Calculated properties

We ran DFT (PBE) on the (10-10) surface of breithauptite (NiSb) (P63/mmc) (3.4 Å film) and found that its mean distance to the closest neighbouring atom is 2.559 Å, its film thickness (nucleus to nucleus) is 1.941 Å and its smallest interatomic separation is 2.559 Å. When a sheet of In6Se5S (Cm) (1 layer) is calculated with r2SCAN+D3(BJ), the mean distance to the closest neighbouring atom is 2.614 Å, the thickness between the outermost atoms is 5.382 Å, the a-axis lattice constant is 3.991 Å and the b lattice parameter is 20.72 Å. We ran DFT-LDA on a (100)-oriented surface of Fe2GaPrSb (I4mm) (film thickness 8.2 Å) (remark: doubtful) and found that its mean distance to the closest neighbouring atom is 2.416 Å, its film thickness (nucleus to nucleus) is 7.686 Å and its smallest interatomic separation is 2.297 Å. We ran DFT (PBE) on a (010)-oriented surface of yttrium fluoride (Pnma) (film thickness 3.5 Å) and found that its mean distance to the closest neighbouring atom is 2.198 Å, its film thickness (nucleus to nucleus) is 2.624 Å and its smallest interatomic separation is 2.192 Å. When a sheet of beta-GaSe (P63/mmc) (1 layer) is calculated with r2SCAN+D3(BJ), the mean distance to the closest neighbouring atom is 2.446 Å, the thickness between the outermost atoms is 4.756 Å and the a-axis lattice constant is 3.752 Å. We ran DFT (PBE) on a (001)-oriented surface of face-centered cubic platinum (film thickness 21.8 Å) and found that its mean distance to the closest neighbouring atom is 2.790 Å, its film thickness (nucleus to nucleus) is 19.71 Å and its smallest interatomic separation is 2.768 Å. When a (100)-oriented surface of NbO4V (I-4m2) (film thickness 3.9 Å) is calculated with DFT (PBEsol), the mean distance to the closest neighbouring atom is 1.867 Å, the film thickness (nucleus to nucleus) is 2.502 Å and the smallest interatomic separation is 1.806 Å. We ran DFT (PBE) on a (11-20)-oriented surface of CMo2N2Nb (P3m1) (film thickness 8.8 Å) and found that its mean distance to the closest neighbouring atom is 2.106 Å, its film thickness (nucleus to nucleus) is 7.301 Å and its smallest interatomic separation is 2.007 Å.